Rb₃CuCd₂F₉ (C2/m) / r²SCAN / volume per atom 16 A^3/atom